DFT results

[MS-PBEl] La₂LiO₃H in Immm, #71, shear strain of +4.5% between the [100] and [010] directions: hole mass (harmonic mean over directions) = 0.971 m_e
[HSE06+D3] C₅FeO₅ in C2/c, #15 (remark: doubtful): hole mass (harmonic mean over directions) = 6.789 m_e
[HSE] rhombohedral diindium trioxide, shear strain of +2.25% between the [11̄00] and [112̄0] directions (remark: doubtful): hole mass (harmonic mean over directions) = 1.485 m_e
[GGA-PBEsol] AlFeNaH₆ in P312, #149, +1.5% (0001) biaxial strain, out-of-plane dimension fixed (remark: doubtful): hole mass (harmonic mean over directions) = 7.648 m_e